{"compound": "ZrAgGa2", "space_group": "P4/mmm", "system": "(001)-plane biaxial strain: -1.5%", "method": "LDA", "calculated band gap [eV]": 0.0}
{"compound": "SrIrZnGa", "space_group": "R3m", "method": "PBEsol", "bulk modulus [GPa]": 70}
{"compound": "ScRhPtSn", "space_group": "I-4m2", "method": "PBEsol", "volume [Å³ per atom]": 17}
{"compound": "anatase (titania)", "system": "[110] axis strained uniaxially by +1%", "method": "r2SCAN", "energy relative to the unstrained cell [meV/atom]": 0.614, "uniaxial stress, positive in tension [GPa]": 1.814}
{"compound": "Hf2ZrPtS8", "space_group": "C2/m", "method": "mTASK", "hole mass (harmonic mean over directions) [m_e]": 0.820}
{"compound": "Ti3TeSe5", "space_group": "P31m", "method": "r2SCAN+rVV10", "volume [Å³ per atom]": 23}
{"compound": "W2NbRu2Cu", "space_group": "P4mm", "system": "in the unit cell of Ta2NbRu2Cu", "method": "PBEsol", "mean distance to the nearest neighbour [Å]": 2.642, "mean distance from the W site to its first shell of neighbours [Å]": 2.808}
{"compound": "Sc2N", "space_group": "P63mc", "method": "r2SCAN", "density of states within about 0.2 eV of the Fermi level [states/eV per atom]": 0.706}